Computed values

heavily beryllium-doped 3C-SiC (F-43m, doping concentration 1.5×10²¹ cm⁻³, 3.12% C-site substitution), periodic array of neutral dopants, at the undoped r2SCAN lattice, site symmetry -42m, no spin-orbit coupling by HSE06 on r2SCAN geometries (remark: not checked against measurements; another form is close in energy, and other methods may prefer it; the valence band edge is ill-defined) => calculated mean energy of the second-lowest minority-spin Be p level in the gap (above the valence band edge) 1.92 eV, calculated bottom of the second-lowest minority-spin Be p level in the gap (above the valence band edge) 1.92 eV, calculated top of the second-lowest minority-spin Be p level in the gap (above the valence band edge) 1.92 eV, filling of the second-lowest minority-spin Be p level in the gap 0.0 %, share on Be of the second-lowest minority-spin Be p level in the gap 26 %